Compound  System  Method  Remark  Result
polar orthorhombic (Pca21) Hf0.5Zr0.5O2 with La on 12.5% of the cation sites and Mo on 6.25% of the cation sites  stress-free, one quasi-random Hf13Zr13La4Mo2O64 cell, lowest unconstrained path found for polarization reversal in 32 formula units  r²SCAN  not checked against measurements; the path passes a structure below both polar states; its saddle is one of uniform reversal  switching barrier 1.6 meV per formula unit
polar Pca2₁ Hf0.5Zr0.5O2 containing Tb on 6.25% of cation sites together with compensating O-site vacancies on 1.56% of O sites  stress-free, one quasi-random Hf15Zr15Tb2O63 cell, uniform polarization reversal through the tetragonal structure  LDA  not checked against measurements  switching barrier 40.4 meV per formula unit; energy of the reversed state relative to the start, with the dopants left in place 17.5 meV per formula unit; spontaneous polarization (half the charge switched along c) 51.1 μC/cm²